Si(111), with one H on each top Si atom, band of the C-H stretch of CH2 bonded to C and N (the higher in wavenumber of 2 such; 3 modes per cell) at the reacting site after the step Si-H* + Hf(NEtMe)4 → Si-Hf(NEtMe)3* + HNEtMe, 1.2 nm² cell / DFT (PBEsol) (remark: not checked against measurements; the product may have lower forms) / integrated IR absorption intensity per cell, polarised along the surface normal 2.8 km/mol
α-cristobalite SiO2(101) with a single-silanol density of 4.9 nm⁻², band of the O-H stretch of hydrogen-bonded OH bonded to Hf (one mode per cell) at the reacting site before the step O-Hf(C5H5)(OH)2* + H2O → O-Hf(OH)3* + CpH (earlier: HfCp(NMe2)3 binds at O-H and loses NMe2 as HNMe2, then H2O replaces the grafted group's NMe2 with OH, releasing HNMe2 (twice)), 1.6 nm² cell / DFT (PBEsol) (remark: not checked against measurements; rough, from few k-points) / in-plane infrared intensity Ix + Iy per cell 1300 km/mol
amorphous InGaZnO4 with 6.9 OH per nm², band of the Ga-O stretch of O bonded to Al, Ga and In (mixed with the Al-O stretch of O bonded to Al, Ga and In; skeletal bend at In bonded to five O; one mode per cell) at the reacting site before the step O-H* + O-AlMe2* → (O)2AlMe* + CH4 (earlier: AlMe3 monomer binds at O-H and loses Me as CH4), 1.2 nm² cell / r²SCAN+rVV10 (remark: not checked against measurements; one small patch, and a learned potential made the glass; noisy force constants) / integrated IR absorption intensity per cell, polarised along the surface normal 31 km/mol
a-Si3N4 with NH2 and NH surface densities of 4.3 and 4.3 nm⁻², band of the antisymmetric C-H stretch of CH3 bonded to N (the highest in wavenumber of 3 such; 2 modes per cell) at the reacting site after the step N-H* + Hf(NMe2)4 → N-Hf(NMe2)3* + HNMe2, 1.2 nm² cell / rev-vdW-DF2 (remark: not checked against measurements; one small patch, and a learned potential made the glass; the product may have lower forms) / integrated IR absorption intensity per cell, polarised along the surface normal 0.2 km/mol
La2O3(0001) (hexagonal, hydroxylated, 10.0 OH/nm²), band of the bend of OH bonded to three La (the 3rd highest in wavenumber of 3 such; 2 modes per cell) at the reacting site before the step O-HfCl3* + H2O → O-HfCl2(OH)* + HCl (earlier: HfCl4 binds at O-H and loses Cl as HCl), 1.2 nm² cell / rev-vdW-DF2 (remark: not checked against measurements; one of several forms of this termination; less sure, as it couples to atoms that were held) / integrated IR absorption intensity per cell, polarised along the surface normal 0.9 km/mol